Computed values

PdCo3Fe in P-1, #2, +1.5% axial strain in the [010] direction by DFT (PBEsol) → volume 11.6 Å³/atom
Sc3GaO6 in R3 by r2SCAN meta-GGA → theoretical smallest direct gap 4.969 eV
In2Ir2Ca in P21/m, #11 by DFT (PBEsol) → volume 21.5 Å³/atom
AlCuAgPt in Pmmm, #47, +0.8% equibiaxial strain in (001) by DFT-LDA → volume 13.9 Å³/atom
Tl2SrSe2O8 in R-3m, #166 by HISS+SOC → lowest optical phonon at the zone centre (negative if imaginary) -51.67 cm⁻¹
Ti4Si3O in Cmmm, #65 by HSE06 hybrid DFT → bulk modulus 119 GPa
SnTa2S4Te2 in P3m1, #156 by r2SCAN+D3(BJ) → density of states within about 0.2 eV of the Fermi level 0.655 states/eV per atom
Ni2Co3Pd2 in R3m, #160, -2% equibiaxial strain in (11-20) by MACE-MPA-0 (machine-learned potential) → energy relative to the unstrained cell 11.42 meV/atom, mean in-plane stress, positive in tension -7.490 GPa
SnCoTl2Te4 in I-42m, #121 by r2SCAN meta-GGA → energy of formation -0.24 eV/atom
Ba3NiRu2Ir3As6 in F222, +2.4% biaxial strain in the (100) plane, other dimensions held by r2SCAN meta-GGA → density of states within about 0.4 eV of the Fermi level 0.572 states/eV per atom, energy relative to the unstrained cell 13.90 meV/atom, mean in-plane stress, positive in tension 4.031 GPa
ZnInLaTe3 in Cmcm, #63 by DFT (PBEsol) → hole mass (harmonic mean over directions) 0.362 m_e
Bi3Ca7O2 in I4/mmm, #139 by DFT-LDA → energy of formation -1.76 eV/atom
Ca2Ir4InGe3 in P-4m2, -2.4% uniaxial strain along [001] by HISS → theoretical band gap 0.00 eV
Al5InP2As4 in P3m1, #156, -1% equibiaxial strain in (0001) by HSE06 hybrid DFT → strain normal to the (0001) plane 0.562 %
PbBi2HfO6 in R3, on the lattice of CaBi2HfO6 by r2SCAN meta-GGA → shear modulus (Hill average) 12.85 GPa, Young's modulus (Hill average) 37.01 GPa, elastic constant C11 197.5 GPa, elastic constant C12 187.7 GPa, elastic constant C13 81.12 GPa
CaSrB4C4 in I422, #97 by DFT (PBEsol) → volume 11.0 Å³/atom
CoNbHfSi2 in C2/m, #12 by r2SCAN meta-GGA → lattice constant a 9.624 Å, lattice constant b 3.817 Å, lattice constant c 9.189 Å, density 8.729 g/cm³, mean distance to the nearest neighbour 2.404 Å, β of the conventional cell 119.4 °
W3MoO12 in Pmmm, +0.8% biaxial strain in the (010) plane by r2SCAN+rVV10 (remark: doubtful) → hole mass (harmonic mean over directions) 1.719 m_e
MnLiTl2H6 in P-3m1, #164, at 4 gigapascals by HSE12s (remark: doubtful) → theoretical band gap 0.75 eV
Al2S3 in Cm, #8, keeping the Ga2S3 lattice by GLLB-SC → mean electron mass 0.51 m_e
Hg7CdTe8 in C2/m, #12, at 0.5 gigapascals by DFT (PBEsol) → density of states within about 0.4 eV of the Fermi level 0.490 states/eV per atom
B4Al3NAs6 in R3m, #160 by TASK → theoretical band gap 0.00 eV
InPd6V in P4/mmm, #123 by HSE06 hybrid DFT (remark: doubtful: the run may have ended in a false, metastable or unconverged electronic or spin state) → density of states within about 0.2 eV of the Fermi level 0.322 states/eV per atom, spin polarisation near the Fermi level 47.93 %
In2Mg3P4 in C2/c, #15, at 6 gigapascals by DFT (PBEsol) → hole mass (harmonic mean over directions) 0.408 m_e
InSc3Te6 in R3m, #160 by HSE06+D3(BJ) → theoretical band gap 0.66 eV
PtPbO3 in Cmcm, #63 by revTPSS → theoretical smallest direct gap 0.630 eV
paraelectric NbLiO3 by r2SCAN meta-GGA → shear modulus (Hill average) 102.6 GPa, Young's modulus (Hill average) 253.4 GPa, elastic constant C11 294.5 GPa, elastic constant C12 72.88 GPa, elastic constant C13 104.3 GPa; vs expt.: NbLiO3 (R3c): shear modulus 68 GPa, Young's modulus 170 GPa
MoSe2 in P-6m2, #187, at 2 gigapascals by LDA (VWN) → hole mass (harmonic mean over directions) 1.008 m_e; vs expt.: MoSe2 (phase not stated): hole mass 0.67 m_e (monolayer, spin-resolved, lighter of two spin-split valence bands)
Cs3RbRhO4 in Cm, +1.8% shear strain between [010] and [100] by DFT (PBEsol) → largest spin moment on one atom 1.525 μB, energy relative to the unstrained cell 0.246 meV/atom, shear stress 0.196 GPa
beta-tridymite SiO2 in P63/mmc by DSH → theoretical band gap 10.56 eV; vs expt.: SiO2 (amorphous, fused silica): band gap 9.0 eV (298 K)
Al6Zn6ScY2 in Fmmm, #69, +1.2% axial strain in the [001] direction by r2SCAN+rVV10 → theoretical band gap 0.00 eV
monoclinic BiBaO3 in C2/m, #12, -3% axial strain in the [001] direction by SCAN+rVV10 → theoretical band gap 0.31 eV